Calculated properties

orthorhombic WRb2Br5Cl (space group Fmm2, no. 42)
functional: r2SCAN+U+rVV10
avg. Bader charge (Rb): 0.87 e
avg. Bader charge (W): 1.89 e
avg. Bader charge (Br): -0.60 e
avg. Bader charge (Cl): -0.64 e